Computed values

compound; symmetry; case; functional; oxygen-17 hyperfine interaction tensor eigenvalue closest to zero [MHz]; intermediate-magnitude principal value of the ¹⁷O hyperfine tensor [MHz]; ¹⁷O A-tensor eigenvalue of largest magnitude [MHz]; core-polarization contribution to the ¹⁷O isotropic hyperfine coupling constant [MHz]
alpha-Al2O3; R-3c; Y on Al's site next to Zn on Al's site, charge 0, spin 1/2, about C1 symmetry, nucleus: O with 2 Al at 1.83 to 1.90 Å, 1 Zn at 2.05 Å and 1 Y at 2.10 Å, 2.3 Å from the atom with the most spin; DFT-HSE06; -12.5; -13.0; -103; 24.9
monoclinic HfO2; -; technetium atom occupying a hafnium lattice site, charge 0, spin 3/2, about C1 symmetry, nucleus: O with 1 Tc at 2.02 Å and 2 Hf at 2.10 to 2.16 Å, 2.02 Å from the atom with the most spin; DFT-HSE06; 0.04; -5.09; 5.94; 2.69